Calculated properties

hydroxylated monoclinic HfO₂ (-111) facet with 2.3 terminal OH and 2.3 μ-OH groups per nm², surface Hf atom (bonded to 6 O, and to N of the adsorbate; 1.8 Å below the adsorbate-free surface's top heavy atom) beside intact adsorbed HNEtMe, θ = 0.76 nm⁻² by HSE06 ΔSCF on r²SCAN+rVV10 geometries (remark: its lab check passed, but had no case like this; less sure for a transition metal in a compound) → Hf 4f7/2 relative binding energy (substrate line set to zero) 0.16 eV